Calculated properties

We ran r2SCAN meta-GGA on a neutral vacancy on the barium sublattice in Ba2Lu2O5 (space group Ima2) and found that its ΔM_tot per vacancy is 0.00 μ_B.
We ran r2SCAN meta-GGA on a neutral vacancy on the aluminum sublattice in Ca2GaAlO5 (space group Ima2) and found that its ΔM_tot per vacancy is 1 μ_B.
When a neutral vacancy on the sulfur sublattice in Sc2InS4 (space group Fd-3m) is calculated with r2SCAN meta-GGA, the ΔM_tot per vacancy is 0.00 μ_B.
We ran r2SCAN+rVV10 on a neutral Pb vacancy in CaPbTe2 (space group R-3m) and found that its ΔM_tot per vacancy is 0.00 μ_B.
When a neutral N vacancy in Ba3MoN3 (space group P63/m) is calculated with r2SCAN meta-GGA, the ΔM_tot per vacancy is 1.04 μ_B.
When a neutral vacancy on the oxygen sublattice in Zn4In2O7 (space group P6_3/mmc) is calculated with r2SCAN meta-GGA, the ΔM_tot per vacancy is 0.00 μ_B.
When a neutral vacancy on the silver sublattice in Ag2HgGeTeS3 (space group P1) is calculated with r2SCAN+rVV10, the ΔM_tot per vacancy is 0.00 μ_B.
When a neutral vacancy on the oxygen sublattice in Li4V5O10 (space group P-1) is calculated with r2SCAN+U, the ΔM_tot per vacancy is 2 μ_B.